Simulation summary

When trigonal Ca<sub>3</sub>SrTaNbO<sub>9</sub> in P3m1 is calculated with r2SCAN meta-GGA, the mean electronic dielectric constant ε<sub>∞</sub> is 3.608, the directionally averaged long-wavelength refractive index is 1.900 and the double refraction (n<sub>e</sub> − n<sub>o</sub>) is -0.144.

We ran DFT (PBEsol) on trigonal La<sub>3</sub>YS<sub>6</sub> in P3m1 (under biaxial strain of -1% in the (11-20) plane) and found that its lowest q = 0 optical phonon frequency ν<sub>opt</sub> (minus sign if imaginary) is 59.45 cm-1, its mean electronic dielectric constant ε<sub>∞</sub> is 7.482 and its directionally averaged long-wavelength refractive index is 2.735.

When CoAg3C6N6 in P-31m is calculated with DFT (PBEsol), the ΔE<sub>f</sub> is 0.39 eV atom⁻¹.

When NbAuLi in Cmme is calculated with BLYP (remark: doubtful: it relaxed to a cell whose proportions differ from the given one's by over 8%), the calculated band gap is 0.00 eV.